SrBa2SbO6 (space group R-3) was studied in r2SCAN, where its O magnetic moment equals 0.16 Bohr magnetons.

Within r2SCAN+rVV10, C19H16CrO3Si (space group P-1) is found to have a mean atomic volume of 10.6 Å3/atom.

Within r2SCAN, AlZnTa4C2 (space group P-6m2) is found to have a G of 113 GPa, a Young modulus of 285 GPa, a lateral contraction ratio ν of 0.26, a ρ_calc of 12.2 g/cm^3, a bulk modulus B of 199 GPa and an elastic anisotropy (universal index) of 0.05.

PtRh2W (space group Amm2) was studied in r2SCAN, where its stiffness coefficient c44 equals 138 GPa, its stiffness coefficient c55 equals 106 GPa and its stiffness coefficient c66 equals 104 GPa.